Within r2SCAN on r2SCAN+rVV10 geometries, a surface O atom (bonded to 2 La, and to Ti of the adsorbate; 0.1 Å below the adsorbate-free surface's top heavy atom) beside the adsorbed product of the step O-H* + Ti(NMe2)4 → O-Ti(NMe2)3* + HNMe2 on hydroxylated (0001) surface of hexagonal La2O3 with 10.0 OH groups per nm² (coverage 0.83 per nm²) (remark: one of several forms of this termination; the surface is metastable, as it has a lower form; the product may have lower forms) is found to have a Bader charge of O (ground state) of -1.21 e.

A surface O atom (bonded to 2 Al, and to W of the adsorbate; 0.1 Å above the adsorbate-free surface's top heavy atom) beside reacted WF6 (split into F5W (on Al and O) and F (on Al)) on bare amorphous Al2O3 (coverage 0.90 per nm²) was studied in r2SCAN on r2SCAN+rVV10 geometries (remark: one small patch, and a learned potential made the glass; other products may be lower), where its Bader charge of O (ground state) equals -1.40 e and its Bader charge of O (with the core hole, counting its charge) equals -0.84 e.